Calculated properties

the hydrolysis of the Si–C bond in Si(CH2SiH3)(OH)2-CH2SiH3 (a cluster model of SiC or SiCO) by water in aqueous solution (direct reaction in pure water with 3 more waters included explicitly, no intermediate adduct) was studied in r2SCAN-D4/SMD//B3LYP-D4 (remark: this method missed its lab check), where its Gibbs energy of the reactant complex relative to the separated reactants (25 °C) equals 5.4 kJ/mol, its Gibbs energy of the transition state relative to the separated reactants (Si-O forms, Si-C breaks and 4 H transfers, 25 °C) equals 172.7 kJ/mol and its Gibbs energy of the product complex relative to the separated reactants (25 °C) equals -74.5 kJ/mol.

A surface Si atom (bonded to 2 Si and 4 Ti, and to W of the adsorbate; 0.2 Å below the adsorbate-free surface's top heavy atom; one of 2 alike) beside intact adsorbed WF6 on clean (001)-oriented C54 TiSi2 surface (0.64 nm⁻² coverage) was studied in r2SCAN ΔSCF on r2SCAN+rVV10 geometries (remark: its lab check passed, but had no case like this; the thin slab distorts; the surface is metastable, as it has a lower form; at best metastable, as a reacted form is lower), where its core-level Si 2p3/2 binding energy (from the Fermi level, calibrated to one measured line) equals 98.95 eV, its core-level Si 2p3/2 binding-energy shift (relative to the substrate's own line) equals -0.02 eV, its initial-state part of the Si 2p3/2 shift (relative to the substrate's own line) equals 0.00 eV and its final-state (screening) part of the Si 2p3/2 shift (relative to the substrate's own line) equals -0.02 eV.

An O atom (bonded to 1 Ga and 2 Zn; 3.25 Å from the defect) at an O vacancy (charge 0; the missing O was bonded to 1 Ga and 2 Zn; nearest metals Ga at 1.5 Å, Zn at 1.6 Å, Zn at 2.0 Å, Zn at 3.5 Å and Zn at 3.6 Å) in amorphous In-Ga-Zn oxide (In:Ga:Zn = 1:1:2) was studied in r2SCAN (remark: not checked against measurements; a learned potential made the glass; with the core hole its sign may differ), where its initial-state O 1s binding-energy shift (relative to its element's mean in the defect-free film) equals -0.08 eV and its initial-state O 1s binding-energy shift (relative to the same atom without the defect) equals -0.13 eV.

Al–amidinate bond cleavage on Al/Ni-terminated NiAl(110) (Al(iPr-amd)Cl2* → AlCl2* + iPr-amd*) (iPr-amd: N,N'-diisopropylacetamidinate) was studied in harmonic transition-state theory on r2SCAN+rVV10//rev-vdW-DF2 (remark: the same calculation in rev-vdW-DF2 missed its lab check on barriers), where its log10 of the forward rate constant in s⁻¹ (200 °C) equals 8.3, its log10 of the forward rate constant in s⁻¹ (300 °C) equals 9.1, its log10 of the forward rate constant in s⁻¹ (400 °C) equals 9.7, its log10 of the backward rate constant in s⁻¹ (300 °C, per site at unit coverages) equals 8.5 and its log10 of the reaction probability per collision from the gas (300 °C) equals -0.8.

A C atom (in CH3Cl2Si; bonded to 3 H and Si) of reacted SiMeCl3 (split into CH3Cl2Si (on Ru) and Cl (on Ru)) on clean Ru(0001) surface (0.99 nm⁻² coverage) was studied in r2SCAN ΔSCF on r2SCAN+rVV10 geometries (remark: not checked against measurements; other products may be lower), where its core-level C 1s binding-energy shift (relative to C bonded to 3 H and Si in gaseous SiMeCl3, after adding the adsorbate-free surface's work function) equals -1.87 eV, its initial-state part of the C 1s shift (relative to C bonded to 3 H and Si in gaseous SiMeCl3, after adding the adsorbate-free surface's work function) equals 0.19 eV and its final-state (screening) part of the C 1s shift (relative to C bonded to 3 H and Si in gaseous SiMeCl3, after adding the adsorbate-free surface's work function) equals -2.06 eV.

Within HSE06 (relaxed in HSE06), self-trapped holes (a peroxide at charge +2) in amorphous In-Ga-Zn oxide (In:Ga:Zn = 1:3:2) (on atoms within a few Å of an O site at the top of the valence band, originally bonded to Zn at 1.90 Å, Zn at 1.91 Å, In at 2.06 Å, Fermi level at the conduction band minimum, against the perfect film) (remark: a learned potential made the glass; not checked against measurements, and a related check on crystals missed; one site in one model) is found to have a formation energy (charge +2) of 4.53 eV.

Within r2SCAN+rVV10//rev-vdW-DF2, Al(C2H5)3 adsorbed at the Al-terminated γ-TiAl(110) surface (remark: the same calculation in rev-vdW-DF2 missed its lab check; some starts fell apart, so it may be short-lived; the slab's lower magnetic state isn't used) is found to have an adsorption energy (negative if bound) of -1.34 eV and a formation energy (against Al(s), CH4(g) and H2(g)) of 3.54 eV.

Within LAK on r2SCAN geometries, a hydroxyl's O at interstitial H (charge +1) in amorphous InGaZnO4 (cooled at 270 K/ps) (remark: such values missed their lab check; a learned potential made the glass; some sites include a lasting rearrangement of the glass) is found to have a size of the quadrupole coupling C_Q of ¹⁷O (mean over 32 sites) of 5.75 MHz, a size of the quadrupole coupling C_Q of ¹⁷O (lowest of 32 sites) of 3.05 MHz, a size of the quadrupole coupling C_Q of ¹⁷O (highest of 32 sites) of 7.21 MHz, a scatter (1σ) of the size of the quadrupole coupling C_Q of ¹⁷O (over 32 sites) of 0.95 MHz, a size of the quadrupole coupling C_Q of ¹⁷O (mean over the 6 sites where it's bonded to 2 In and 1 Zn) of 5.58 MHz and a size of the quadrupole coupling C_Q of ¹⁷O (mean over the 4 sites where it's bonded to 1 In and 1 Ga) of 6.29 MHz.

Within optB88-vdW//PBE0-D3(BJ), the gas-phase reaction Al(CH3CH(CH2)CH3)2Cp → Al(CH3CH(CH2)CH3)(CH3CHCH2)Cp + CH3 (remark: not checked against measurements) is found to have a reaction enthalpy at 298 K of 303.8 kJ/mol.

Within PBEsol, TiO2:Sc (rutile, 2 Sc_Ti + 1 V_O in 8 f.u.) (most stable configuration found, (110)-oriented film, 0% in-plane biaxial strain, Imm2 symmetry, axes of the ideal rutile cell (a ≤ b), monodomain at 0 K and fixed strain) (remark: the same calculation in r2SCAN+rVV10 missed its lab check; for one orientation of the dopants; undoped rutile TiO2 comes out much too soft) is found to have a mean static permittivity of 40.0, a static permittivity normal to the film of 19.2, a static permittivity along a of 39.3, a static permittivity along b of 39.3 and a static permittivity along c of 41.3.

Within r2SCAN-D4//PBE0-D3(BJ), the gas-phase reaction Zr(SiCl3)Cl3 → ZrCl3 + SiCl3 (remark: not checked against measurements) is found to have a bond dissociation enthalpy at 298 K of 221.9 kJ/mol.

The reaction Si-O + H2O → Si-OH + H-O of one molecule with one Si-O bond in Hf2Si2O5N2 in non-crystalline form (attack on Si in one SiO4 unit, breaking a representative 1.59 Å bond to the O that bridges 1 Si and 1 Hf at 129°) was studied in r2SCAN+rVV10 (remark: this method missed its lab check on reaction energies; a learned potential made the glass; other bonds change too; the search is unsure in glasses with a metal; the attacked bond doesn't fully break), where its reaction energy (from the free gas and the empty glass, negative if favourable) equals 0.08 eV.

Within optB88-vdW//rev-vdW-DF2, the reaction NiCp2(g) + 3 SiH2I2(g) → NiSi2(s) + 2 CpH(g) + SiI2(g) + 4 HI(g) (remark: this method missed its lab check, putting depositions too far uphill) is found to have an electronic reaction energy of 1.94 eV, a reaction free energy with each gas at 1 bar (200 °C) of 0.00 eV, a reaction free energy with each gas at 1 bar (300 °C) of -0.38 eV and a reaction free energy with each gas at 1 bar (400 °C) of -0.75 eV.

the reaction cyclo[CH(SiCl)CHCHCHCH]* → cyclo[CH(Si)CHCHCHCH]* + Cl* on Ru/Si-terminated CsCl-type RuSi(110) was studied in harmonic transition-state theory on RPBE//rev-vdW-DF2, where its log10 of the forward rate constant in s⁻¹ (200 °C) equals 0.7, its log10 of the forward rate constant in s⁻¹ (300 °C) equals 2.8, its log10 of the forward rate constant in s⁻¹ (400 °C) equals 4.2 and its log10 of the backward rate constant in s⁻¹ (300 °C, per site at unit coverages) equals 11.9.

Y interstitial in a-SiO2 (charge state +3, ground-state site in each structural model, averaged over models) was studied in r2SCAN (remark: this method missed its lab check; a learned potential made the glass), where its distance from Y to its nearest atom equals 2.23 Å.

Within optB88-vdW//rev-vdW-DF2, CO2* dissociation to CO* + O* at the (111) surface of platinum (remark: the same calculation in rev-vdW-DF2 missed its lab check) is found to have an activation barrier from the adsorbed reactant of 1.19 eV and an energy of the transition state relative to the gas-phase reactant of 0.97 eV.

Within harmonic transition-state theory on RPBE//rev-vdW-DF2, MoOI2* dissociation to MoOI* + I* at the (321) surface of molybdenum (remark: a bond is so stretched that an adsorbate may be little more than its pieces) is found to have a log10 of the forward rate constant in s⁻¹ (200 °C) of 11.9, a log10 of the forward rate constant in s⁻¹ (300 °C) of 11.9 and a log10 of the forward rate constant in s⁻¹ (400 °C) of 12.0.

LuNiC2 (Amm2) (r2SCAN structure, axes a < b < c) was studied in PBEsol + Boltzmann transport with a constant relaxation time (remark: the same calculation in r2SCAN missed its lab check on Hall coefficients for a constant mean free path; the lattice has imaginary phonons at 295 K in one or more functionals; a component's sign depends on the scattering that is assumed; so anisotropic that a polycrystal's value can lie far from the mean), where its ordinary weak-field Hall coefficient at 295 K (negative if electron-like) (field along a) equals 33.3 ×10⁻¹⁰ m³/C, its ordinary weak-field Hall coefficient at 295 K (negative if electron-like) (field along b) equals 0.978 ×10⁻¹⁰ m³/C, its ordinary weak-field Hall coefficient at 295 K (negative if electron-like) (field along c) equals 1.36 ×10⁻¹⁰ m³/C and its ordinary weak-field Hall coefficient at 295 K (negative if electron-like) (averaged over directions) equals 11.9 ×10⁻¹⁰ m³/C.

Hacac adsorbed on Al/Rh-terminated RhAl(110) (Hacac: acetylacetone (enol)) was studied in r2SCAN+rVV10//rev-vdW-DF2 (remark: the same calculation in rev-vdW-DF2 missed its lab check), where its adsorption energy (negative if bound) equals -1.42 eV and its formation energy (against CH4(g), H2O(g) and H2(g)) equals 4.60 eV.

Within detailed balance with unit sticking on r2SCAN+rVV10//rev-vdW-DF2, cyclopentadiene (C5H6) on the mixed Al/Co termination of CoAl(110) (remark: the same calculation in rev-vdW-DF2 missed its lab check on binding energies; the slab's lower magnetic state isn't used) is found to have a log10 of the desorption rate constant in s⁻¹ (200 °C) of -6.6, a log10 of the desorption rate constant in s⁻¹ (300 °C) of -2.3 and a log10 of the desorption rate constant in s⁻¹ (400 °C) of 0.7.

In replacing one Ge atom in isolated 1L puckered GeSe was studied in r2SCAN+rVV10 (remark: a lower bound, as the guest's own compounds aren't counted; not checked against measurements), where its formation energy when neutral (Ge-rich, with In from solid In) equals -0.12 eV and its formation energy when neutral (Se-rich, with In from solid In) equals -0.29 eV.

gaseous Rh(acac)2 (name: bis(acetylacetonato)rhodium) was studied in PBE0-D3(BJ)//ωB97X-D3(BJ) (remark: not checked against measurements), where its vertical ionization energy equals 7.38 eV, its vertical electron affinity equals 1.36 eV, its adiabatic electron affinity equals 1.41 eV and its anion vertical detachment energy equals 1.45 eV.

Within vdW-DF2, CpH adsorbed on Ir(111), with a quarter layer of O in fcc hollows (2×2) (molecular adsorbate, areal density 0.98 nm⁻²) (remark: not checked against measurements; a bond of the surface opens) is found to have an adsorption energy (negative if bound) of -0.28 eV.

Within r2SCAN+rVV10, the reaction O-AlMe(OiPr)* + NH3 → O-Al(NH2)(OiPr)* + CH4 (co-reactant's ligand exchange; following O-H* + AlMe2(OiPr) → O-AlMe(OiPr)* + CH4; the grafted Al is bonded to one O and one OH of the surface) on α-cristobalite SiO2(101) with 4.9 single silanols per nm² (1.63 nm² cell) (remark: this method missed its lab check on barriers) is found to have an activation barrier (from the adsorbed state) of 1.59 eV, a transition-state energy (relative to the separated reactants) of 0.74 eV and a reverse barrier (from the adsorbed products) of 1.64 eV.

Interstitial Ta in Pb2ZrTiO6 (R3m) was studied in DD-RSH-CAM (remark: this charge state isn't settled), where its distance from the Ta atom to its nearest neighbour, O (charge -1) equals 2.11 Å.

Within HSE06, a defect pair of a C-on-Si antisite and H in an interstitial position in 4H-carborundum (4H polytype, charge 0, spin 1/2, on the hexagonal site of Si, about Cs symmetry, nucleus: Si with 4 C at 1.88 to 1.94 Å, 3.05 Å from the atom with the most spin, mean of 2 alike) (remark: the isotropic part lacks core polarization) is found to have an isotropic ²⁹Si hyperfine coupling a of -22.5 MHz and an axial ²⁹Si hyperfine coupling b (A∥ = a + 2b) of -1.65 MHz.

A substitutional Ti impurity at the Ga site in zinc-blende gallium monophosphide (F-43m) (lowest formation energy configuration for each q) was studied in HSE06 (remark: not checked against measurements), where its relaxation volume (charge -1, Fermi level at the valence band top) equals 7.0 Å³, its relaxation volume (charge -1, Fermi level at the conduction band bottom) equals 10.2 Å³, its slope of the formation energy with tensile biaxial strain in the (001) plane (charge -1, Fermi level at the valence band top) equals -44 meV/% and its slope of the formation energy with tensile strain under uniaxial stress along [110] (charge -1, Fermi level at the valence band top) equals -21 meV/%.

Mo(CH3NCH2)(N(CH3)2) adsorbed on Si-terminated Mo3Si(110) was studied in r2SCAN+rVV10//rev-vdW-DF2 (remark: the same calculation in rev-vdW-DF2 missed its lab check), where its formation energy (against Mo(s), CH4(g), NH3(g) and H2(g)) equals 3.08 eV.

Within PBE0-D3(BJ)//ωB97X-D3(BJ), the gas-phase dissociative electron attachment e⁻ + HfCl4(NH3) → HfCl3(NH3)⁻ + Cl (remark: not checked against measurements) is found to have a thermochemical threshold energy at 0 K of 4.29 eV.

Within ωB97M-V//ωB97X-D3(BJ), the MoF + F⁻ channel of DEA to gaseous MoF2 (remark: not checked against measurements) is found to have a thermochemical threshold energy at 0 K of 1.92 eV.

Within r2SCAN, HfO2 with the monoclinic P21/c structure and 6.25% cationic substitution by Ce (coherent with the (001) plane of the polar phase at -3% biaxial strain, in its own most stable orientation, one SQS supercell (Hf30Ce2O64)) (remark: not checked against measurements) is found to have a mean static permittivity (at fixed strain) of 17.7, a static permittivity normal to the film (at fixed strain, with its long axis along the film's normal and its twofold axis in the film's plane) of 15.4, a mean optical permittivity of 4.71, a lowest principal static permittivity (at fixed strain) of 15.0, a middle principal static permittivity (at fixed strain) of 18.4 and a highest principal static permittivity (at fixed strain) of 19.7.

a single gas-phase pair of neutral Ti and Sn atoms (b = 0 trajectory on the lowest electronic state found, as a function of relative translational energy) was studied in scalar-relativistic PBE0 (remark: not checked against measurements), where its distance of closest approach (at 1000 eV) equals 0.606 Å and its distance of closest approach (at 3000 eV) equals 0.4202 Å.